| compound | space group | system | functional | remark | minimum vanadium–oxygen separation r$_{min}$ [angstrom] | V–O stretching force constant for the nearest O atom [eV/Å²] | distance from V to each of its 2nd to 3rd closest O neighbors [angstrom] | bond-stretching force constant between vanadium and each of its 2nd to 3rd closest oxygen atoms [eV/Å²] | distance from V to each of its 4th through 5th closest O neighbors [angstrom] | k$_{stretch}$(V–O) for the 4th–5th nearest O [eV/Å²] |
|---|---|---|---|---|---|---|---|---|---|---|
| GaInO$_4$Zn | No. 160 | substitutional vanadium impurity at the In site, ordered approximant, net defect charge +2 e | PBEsol | its small supercell probably lowers the symmetry | 1.79 | 12.8 | 1.80 | 12.0 | 2.11 | -1.5 |